First-principles data

Calculations on a Ga atom (neighbours O at 1.80, 1.85 and 1.86 Å; nearest metal In at 2.95 Å; 1.65 Å from the defect) with the most spin in its sphere at an O vacancy (charge +1; the missing O was bonded to 2 In and 1 Ga; nearest metals Ga at 1.7 Å, In at 1.9 Å, In at 2.7 Å, Ga at 3.1 Å and Ga at 3.2 Å) in amorphous In-Ga oxide (In:Ga = 1:1) with DFT-r2SCAN (remark: not checked against measurements; a learned potential made the glass; this method's Ga and In couplings were 30 to 70% too small in two measured radicals; the isotropic part lacks core polarization; this form is never the stable one in HSE06) yield an isotropic hyperfine parameter for ⁶⁹Ga of 1322 MHz, a gallium-69 principal hyperfine value of least magnitude of 1258 MHz, a principal value of A(⁶⁹Ga) with the second-largest magnitude of 1260 MHz and a largest-magnitude principal component of the gallium-69 hyperfine interaction of 1446 MHz.
Calculations on a Ga atom (neighbours O at 1.85, 1.85, 1.88 and 1.90 Å; nearest metal Ga at 2.95 Å; 4.99 Å from the defect) at an O vacancy (charge +1; the missing O was bonded to 3 Ga; nearest metals Ga at 1.7 Å, Ga at 2.1 Å, Ga at 2.4 Å, Ga at 3.2 Å and Ga at 3.4 Å) in amorphous form of Ga2O3 with HSE06 on r²SCAN geometries (remark: not checked against measurements; a learned potential made the glass; this method's Ga and In couplings were 30 to 70% too small in two measured radicals; the isotropic part lacks core polarization; this form is never the stable one in HSE06) yield an isotropic hyperfine parameter for ⁶⁹Ga of 102 MHz, a gallium-69 principal hyperfine value of least magnitude of 99.0 MHz, a principal value of A(⁶⁹Ga) with the second-largest magnitude of 99.0 MHz and a largest-magnitude principal component of the gallium-69 hyperfine interaction of 107 MHz.